First-principles data

formula  system  method  remark  uncorrected reaction energy for N uptake by the stoichiometric interface from N2 at 0 K [eV per N added]
wurtzite-type Al0.67Sc0.33N(0001) capacitor with Ti-terminated TiN(111) electrodes at zero bias  8 cation planes thick, ordered alloy with zigzag chains of the rarer cation, rock-salt TiN strained to fit the film, single domain, with 1/3 N added for each outermost cation at its top interface, polarized toward the top interface  LDA on r²SCAN+rVV10 geometries  not checked against measurements; the electrode is strained by up to 5.6%; includes any change in the interface's reconstruction  -2.44